{"compound": "MoNb₂Ti", "space_group": "Fm3̄m", "method": "DFT-LDA", "DOS near EF (about ±0.2 eV) [states/eV per atom]": 1.507, "average Fermi velocity [10⁵ m/s]": 4.438}
{"compound": "Sr2NiGe", "space_group": "R3m", "system": "(11-20) surface, 6.3 Å film", "method": "HSEsol", "DOS near EF (about ±0.2 eV) [states/eV per atom]": 0.700}
{"compound": "AgBa₄Ge", "space_group": "C2/c", "system": "(001) face, film 9.2 angstroms in thickness", "method": "r2SCAN meta-GGA", "DOS near EF (about ±0.2 eV) [states/eV per atom]": 0.911}
{"compound": "Sc4InBiN2", "space_group": "P-6m2", "method": "r²SCAN+SOC", "DOS near EF (about ±0.2 eV) [states/eV per atom]": 0.481}
{"compound": "PdHf₂H₂", "space_group": "I4/mmm", "system": "(101) face, film 12.2 angstroms in thickness", "method": "rMS-RPBEl", "DOS near EF (about ±0.2 eV) [states/eV per atom]": 0.589}
{"compound": "InCuPd₂Sc₄", "space_group": "R3̄m", "system": "(101̄0) face, film 5.4 angstroms in thickness", "method": "r2SCAN meta-GGA", "DOS near EF (about ±0.2 eV) [states/eV per atom]": 0.748}
{"compound": "InAgPdHf", "space_group": "F4̄3m", "system": "(110) face, film 11.6 angstroms in thickness", "method": "GGA-PBEsol", "DOS near EF (about ±0.2 eV) [states/eV per atom]": 0.603}
{"compound": "Hf2RhZn", "space_group": "P4/mmm", "system": "(110) surface, 4.6 Å film", "method": "r2SCAN meta-GGA", "remark": "doubtful", "DOS near EF (about ±0.2 eV) [states/eV per atom]": 1.207}
{"compound": "Ru4FeGa5", "space_group": "P4/mmm", "method": "HSE06 hybrid DFT", "DOS near EF (about ±0.2 eV) [states/eV per atom]": 0.341, "spin polarisation in the vicinity of the Fermi level [%]": -18.67, "largest local spin magnetic moment μ_spin [μ_B]": 2.598}
{"compound": "Zn₂PtTa", "space_group": "P4mm", "system": "(110) face, film 4.0 angstroms in thickness", "method": "r²SCAN+rVV10+SOC", "remark": "doubtful", "DOS near EF (about ±0.2 eV) [states/eV per atom]": 0.607}
{"compound": "Pt2Pd8Bi", "space_group": "C2/m", "system": "(100) surface, 13.8 Å film", "method": "HSEsol", "DOS near EF (about ±0.2 eV) [states/eV per atom]": 0.636}
{"compound": "Ir₅Ta₄Hf", "space_group": "P4/mmm", "system": "(110) face, film 8.1 angstroms in thickness", "method": "HSEsol", "DOS near EF (about ±0.2 eV) [states/eV per atom]": 0.616}
{"compound": "LaYPd2In4", "space_group": "Amm2", "system": "(010) surface, 4.6 Å film", "method": "HSE06 hybrid DFT", "remark": "doubtful", "DOS near EF (about ±0.2 eV) [states/eV per atom]": 0.357}
{"compound": "NbMo4", "space_group": "I4/m", "method": "rev-vdW-DF2", "DOS near EF (about ±0.2 eV) [states/eV per atom]": 0.540}
{"compound": "Ni₂Co₆Fe", "system": "(001)-oriented film, approximately 10 Å thick, indexed in the unit cell of the ordered structure", "method": "DFT-LDA", "DOS near EF (about ±0.2 eV) [states/eV per atom]": 1.296, "spin polarisation in the vicinity of the Fermi level [%]": -62.01, "largest local spin magnetic moment μ_spin [μ_B]": 2.353}
{"compound": "AlWO₄", "space_group": "P2₁/c", "system": "(010) face, film 9.0 angstroms in thickness", "method": "GGA-PBEsol", "DOS near EF (about ±0.2 eV) [states/eV per atom]": 0.454}
{"compound": "AlYSi₂", "space_group": "P3̄m1", "system": "(101̄1) face, film 16.9 angstroms in thickness", "method": "r2SCAN meta-GGA", "DOS near EF (about ±0.2 eV) [states/eV per atom]": 0.297}
{"compound": "Cu3Au-type Ni₃Pt", "method": "GGA-PBEsol", "DOS near EF (about ±0.2 eV) [states/eV per atom]": 1.631, "average Fermi velocity [10⁵ m/s]": 2.540, "spin polarisation in the vicinity of the Fermi level [%]": -61.28, "largest local spin magnetic moment μ_spin [μ_B]": 0.680, "magnetocrystalline anisotropy energy (positive for an easy axis) [meV per atom]": 0.000, "MAE density (easy axis if positive) [MJ/m³]": 0.000}
{"compound": "Al₂AuTi₃", "space_group": "Cmmm", "system": "(010) face, film 11.7 angstroms in thickness", "method": "r2SCAN meta-GGA", "DOS near EF (about ±0.2 eV) [states/eV per atom]": 1.157}
{"compound": "AlCuGe", "space_group": "F4̄3m", "method": "DFT-LDA", "DOS near EF (about ±0.2 eV) [states/eV per atom]": 0.263, "average Fermi velocity [10⁵ m/s]": 9.986}
{"compound": "PbZnYb", "space_group": "P6₃mc", "system": "(101̄0) face, film 4.1 angstroms in thickness", "method": "GGA-PBEsol", "remark": "doubtful", "DOS near EF (about ±0.2 eV) [states/eV per atom]": 1.589}
{"compound": "AlAu", "space_group": "P4/nmm", "system": "(001) face, film 21.0 angstroms in thickness", "method": "r2SCAN meta-GGA", "DOS near EF (about ±0.2 eV) [states/eV per atom]": 0.241}
{"compound": "Y5Ir4Ni", "space_group": "P4/mmm", "system": "(110) surface, 9.4 Å film", "method": "HSE06 hybrid DFT", "DOS near EF (about ±0.2 eV) [states/eV per atom]": 0.444}
{"compound": "Ca3Zn2Si4", "space_group": "C2/m", "system": "(010) surface, 4.1 Å film", "method": "HSE12s", "DOS near EF (about ±0.2 eV) [states/eV per atom]": 0.527}